r2SCAN on HSE06 geometries gives Ge on C's site next to S on C's site in C (Fd-3m) (charge -1, spin 1/2, about Cs symmetry, nucleus: C with 4 C at 1.53 to 1.55 Å, 2.36 Å from the atom with the most spin, mean of 2 alike) (remark: in a test radical the isotropic part was over 25% off the all-electron value) an isotropic ¹³C hyperfine coupling a of 26.8 MHz and an axial ¹³C hyperfine coupling b (A∥ = a + 2b) of 1.21 MHz. DD-PBE0 on HSE06 geometries gives Al incorporated on the Si sublattice complexed with B incorporated on the Si sublattice (Al<sub>Si</sub>–B<sub>Si</sub>) in 4H-SiC (4H polytype, charge -1, spin 1/2, on the hexagonal site of Si and the quasi-cubic site of Si, about Cs symmetry, nucleus: C with 4 Si at 1.88 to 1.89 Å, 2.95 Å from the atom with the most spin) an isotropic ¹³C hyperfine coupling a of 12.3 MHz, an axial ¹³C hyperfine coupling b (A∥ = a + 2b) of 4.07 MHz and a net spin on the atom (in its Voronoi cell) of 0.037 electrons.